Simulation summary

r2SCAN with HSE06 band edges gives N on O's site in ZnAl2O4 spinel (Fd-3m) (in the growth that favours it most) a defect formation energy E^f for a mid-gap Fermi level of 2.34 eV.
r2SCAN with HSE06 band edges gives a Sb_i center in cubic Tb3Cu3Sb4 (I-43d) (at the chemical potential limit most favorable to the defect) (remark: further charges may be stable) a defect formation energy E^f for a mid-gap Fermi level of 3.35 eV.